Simulation summary

Crystal  Space group  Case  Functional  Remark  Result
monoclinic HfO2  P21/c  F on O's site next to Y on Hf's site, charge -1, spin 1/2, on the O site with 3 Hf at a mean 2.08 Å, about C1 symmetry  PBEsol on HSE06 geometries  -  net spin on all the F atoms 0.01 electrons; net spin on all the Hf atoms 0.63 electrons; net spin on all the O atoms 0.36 electrons; net spin on all the Y atoms 0.00 electrons
alpha-cristobalite SiO₂ (101) surface carrying 4.9 × 10¹⁴ single silanols/cm²  -  band of the bend of OH bonded to Si (mixed with the Si-O stretch of OH bonded to Si; motion of the slab's own bonds; the higher in wavenumber of 2 such; 4 modes per cell) at the reacting site before the step O-SiMe3* + BCl3 → O-BCl2* + SiMe3Cl (earlier: SiMe3(NMe2) binds at O-H and loses NMe2 as HNMe2), 1.6 nm² cell  r2SCAN+rVV10  such values missed their lab check in r2SCAN+rVV10  harmonic wavenumber (intensity-weighted mean) 981 cm-1
GaN  -  defect pair of zinc incorporated on the gallium sublattice and zinc incorporated on the gallium sublattice (Zn_Ga–Zn_Ga), charge -1, spin 1/2, about Cs symmetry, nucleus: N with 3 Ga at 1.92 to 1.93 Å and 1 Zn at 2.02 Å, 3.21 Å from the atom with the most spin, mean of 2 alike  PBEsol on HSE06 geometries  the sign means little, as η is near 1  quadrupole coupling eQVzz/h of ¹⁴N 0.39 MHz
HBr on hydroxyl-covered monoclinic ZrO₂ (-111) with μ1-OH, bridging OH and H₂O densities of 2.3, 2.3 and 2.3 nm⁻², respectively  -  coverage 0.75 per nm², reacted: split into Br (on Zr) and H (on O), 1 Br-H bond opened  HSE06-D3//r2SCAN+rVV10  not checked against measurements; other products may be lower  reactive adsorption energy from the gas (negative if exothermic) -1.83 eV